Computed values

According to LDA, a neutral Sb vacancy (site 1 of 5) in BiSb5Se6Te3 (space group P1) (30-atom cell, from the pure elements) (remark: doubtful: it includes the strain energy of another functional's geometry) has an E<sub>form</sub> of 2.10 eV. According to r²SCAN, a neutral vacant vanadium site (site 3 of 3) in V<sub>5</sub>Ga<sub>2</sub>C<sub>3</sub> (space group R-3m, no. 166) (40-atom cell, chemical potentials of the pure elements) has an E<sub>form</sub> of 3.04 eV. According to BEEF-vdW, a neutral Rb interstitial in Rb2Li4SbBi (space group Pmm2) (32-atom cell, from the pure elements) (remark: doubtful: it includes the strain energy of another functional's geometry) has an E<sub>form</sub> of 1.83 eV. At the optB88-vdW level, a neutral vacant S site in ordered Hg<sub>0.75</sub>Zn<sub>0.25</sub>S (space group P-43m, no. 215) (32-atom cell, chemical potentials of the pure elements) (remark: doubtful: it includes the strain energy of another functional's geometry) shows an E<sub>form</sub> of 1.15 eV. At the TM level, a neutral vacant In site (site 2 of 3) in In<sub>3</sub>Ga<sub>4</sub>AsSb<sub>6</sub> (space group P1, no. 1) (28-atom cell, chemical potentials of the pure elements) (remark: doubtful: it includes the strain energy of another functional's geometry) shows an E<sub>form</sub> of 2.27 eV. According to vdW-DF2, a neutral Zn-on-Cu antisite in MgScCuZn (space group F-43m) (32-atom cell, from the pure elements) (remark: doubtful: it includes the strain energy of another functional's geometry) has an E<sub>form</sub> of -0.20 eV. According to PET-OMat-S (machine-learned potential), a neutral Co antisite on the Ni site in Ti<sub>2</sub>CoNiSi<sub>2</sub> (space group Pmc2<sub>1</sub>, no. 26) (24-atom cell, chemical potentials of the pure elements) has an E<sub>form</sub> of -0.01 eV. At the r²SCAN+D3(BJ)-ATM level, a neutral Au vacancy (next to 3 Al, 3 Au and 3 Ga) in Au3GaAl2 (space group P21/m) (24-atom cell, from the pure elements) shows an E<sub>form</sub> of 1.11 eV. At the SevenNet-0 (machine-learned potential) level, a neutral Gd vacancy in KGdPdO3 (space group C2/m) (36-atom cell, from the pure elements) shows an E<sub>form</sub> of 8.68 eV. According to LDA, a neutral Se vacancy (6-fold site) in MgY3Sc3Se8 (space group R-3m) (30-atom cell, from the pure elements) (remark: doubtful: it includes the strain energy of another functional's geometry) has an E<sub>form</sub> of 4.37 eV. According to SevenNet-0 (machine-learned potential), a neutral vacant Sn site in MgLa<sub>9</sub>Sn<sub>2</sub> (space group P4/mmm, no. 123) (24-atom cell, chemical potentials of the pure elements) has an E<sub>form</sub> of 2.60 eV. At the SOGGA level, a neutral vacant Ti site (11-fold site) in Ti<sub>6</sub>CoS<sub>2</sub> (space group P31m, no. 157) (27-atom cell, chemical potentials of the pure elements) (remark: doubtful: it includes the strain energy of another functional's geometry) shows an E<sub>form</sub> of 2.34 eV. At the HSE level, a neutral vacant S site in ThAsS (space group P4/nmm, no. 129) (24-atom cell, chemical potentials of the pure elements) (remark: doubtful: it includes the strain energy of another functional's geometry) shows an E<sub>form</sub> of 4.57 eV. At the optPBE-vdW level, a neutral vacant Zn site (5-fold site) in Sr<sub>3</sub>YZn<sub>4</sub> (space group P4/mmm, no. 123) (32-atom cell, chemical potentials of the pure elements) (remark: doubtful: it includes the strain energy of another functional's geometry) shows an E<sub>form</sub> of 1.23 eV. According to r²SCAN, a neutral Al antisite on the Mg site in MgAu<sub>2</sub>ZnAl (space group P3m1, no. 156) (30-atom cell, chemical potentials of the pure elements) has an E<sub>form</sub> of 0.45 eV. At the GAM level, a neutral vacant Ga site in Sc<sub>6</sub>NiGa<sub>2</sub> (space group P-62m, no. 189) (27-atom cell, chemical potentials of the pure elements) (remark: doubtful: it includes the strain energy of another functional's geometry) shows an E<sub>form</sub> of 2.66 eV. According to GGA-PBEsol, a neutral vacant Mg site (site 2 of 4) in Mg<sub>8</sub>YZn<sub>4</sub> (space group C2/m, no. 12) (52-atom cell, chemical potentials of the pure elements) (remark: doubtful) has an E<sub>form</sub> of 1.14 eV. At the r²SCAN level, a neutral Sc interstitial in BaScB<sub>2</sub>O<sub>6</sub> (space group R-3, no. 148) (30-atom cell, chemical potentials of the pure elements) (remark: doubtful: it includes the strain energy of another functional's geometry) shows an E<sub>form</sub> of -9.01 eV. At the r²SCAN level, a neutral Hf interstitial in Hf5Sb3 (space group Fmmm) (32-atom cell, Hf-rich) shows an E<sub>form</sub> of 4.97 eV. At the SOGGA level, a neutral vacant Zn site in La<sub>2</sub>Pd<sub>5</sub>Zn<sub>2</sub> (space group P4/mmm, no. 123) (36-atom cell, chemical potentials of the pure elements) (remark: doubtful: it includes the strain energy of another functional's geometry) shows an E<sub>form</sub> of 1.51 eV. At the r²SCAN level, a neutral Pd antisite on the Ga site in Pd<sub>3</sub>Cu<sub>3</sub>Ga<sub>2</sub> (space group Pmmm, no. 47) (32-atom cell, chemical potentials of the pure elements) shows an E<sub>form</sub> of 0.65 eV. At the GGA-PBEsol level, a neutral Pd vacancy (4-fold site) in RbPd2F5 (space group Imma) (32-atom cell, from the pure elements) shows an E<sub>form</sub> of -0.40 eV. At the PET-OMat-S+D3(BJ) (machine-learned potential) level, a neutral vacant S site (site 3 of 3) in ordered Mg<sub>0.5</sub>Zn<sub>0.5</sub>S<sub>0.75</sub>Se<sub>0.25</sub> (space group Pm, no. 6) (32-atom cell, chemical potentials of the pure elements) shows an E<sub>form</sub> of 3.93 eV. According to r²SCAN+D4, neutral interstitial H in Han purple (space group I4/mmm, no. 139) (40-atom cell, chemical potentials of the pure elements) has an E<sub>form</sub> of 1.68 eV. According to r²SCAN+rVV10, a neutral Ge interstitial in Y<sub>4</sub>FeGe<sub>8</sub> (space group Pmm2, no. 25) (26-atom cell, chemical potentials of the pure elements) (remark: doubtful: it includes the strain energy of another functional's geometry) has an E<sub>form</sub> of 0.64 eV. At the OFR2 level, a neutral vacant Ir site (next to 12 Ir) in RuIr<sub>7</sub> (space group Fm-3m, no. 225) (32-atom simulation cell, Ir-rich chemical potentials) (remark: doubtful: it includes the strain energy of another functional's geometry) shows an E<sub>form</sub> of 1.85 eV. At the HSE level, a neutral vacant H site in CaZnAsH (space group R-3m, no. 166) (56-atom cell, chemical potentials of the pure elements) (remark: doubtful: it includes the strain energy of another functional's geometry) shows an E<sub>form</sub> of 1.06 eV. According to PET-OMat-S (machine-learned potential), a neutral K interstitial in K<sub>2</sub>SnTeO<sub>6</sub> (space group R3, no. 146) (40-atom cell, chemical potentials of the pure elements) has an E<sub>form</sub> of -0.88 eV. According to HSE, a neutral Mg antisite on the Pd site (site 1 of 4) in MgPd<sub>9</sub>Cu<sub>2</sub> (space group P4/mmm, no. 123) (48-atom cell, chemical potentials of the pure elements) (remark: doubtful: it includes the strain energy of another functional's geometry) has an E<sub>form</sub> of -1.11 eV. At the PET-OMat-S (machine-learned potential) level, a neutral vacant Cu site in CuBSSe (space group I2<sub>1</sub>2<sub>1</sub>2<sub>1</sub>, no. 24) (32-atom cell, chemical potentials of the pure elements) shows an E<sub>form</sub> of -0.28 eV. At the HSE level, a neutral vacant As site (site 2 of 2) in cadmium diarsenide (space group Pna2<sub>1</sub>, no. 33) (24-atom simulation cell, Cd-rich chemical potentials) (remark: doubtful: it includes the strain energy of another functional's geometry) shows an E<sub>form</sub> of 1.97 eV. At the r²SCAN+SOC level, a neutral vacant C site (next to 1 Hf, 4 Nb and 1 Ta) in HfTaNbC<sub>3</sub> (space group P4mm, no. 99) (48-atom cell, chemical potentials of the pure elements) (remark: doubtful: it includes the strain energy of another functional's geometry) shows an E<sub>form</sub> of 0.74 eV.